First-principles data

- bare monoclinic HfO2(-111), B atom (in B2H6; bonded to 4 H, and to Hf of the surface) of reacted B2H6 (rearranged), coverage 0.76 per nm²: PBEsol ΔSCF on r2SCAN+rVV10 geometries (remark: not checked against measurements; other products may be lower) B 1s binding energy shift relative to B bonded to 4 H and B in gas-phase B2H6 -3.22 eV